First-principles data

Mg2Hg2ZnS5 in Cm | AM05+U (remark: doubtful) | hole mass (harmonic mean over directions) 0.442 m_e
tetragonal InSb2O4Br in P4/mmm | r2SCAN+D4 | computed smallest direct gap 2.033 eV
Sc6Sn2O in Fm-3m | PBEsol | bulk modulus 88 GPa
cubic TiCu3 in Pm-3m | LDA | computed band gap 0.0 eV
triclinic C2FNO in P-1 | HSE06+D3 | volume 16 Å³ per atom
tetragonal LaMnCoP2 in I-4m2 | PBEsol | bulk modulus 131 GPa
rhombohedral Be2Zn3SSe4 in R3m | M06-SX | computed band gap 3.3 eV
orthorhombic Sn3S2Se in Immm, on the lattice of Pb3S2Se | r2SCAN | lowest optical phonon at the zone centre (negative if imaginary) -124.2 cm⁻¹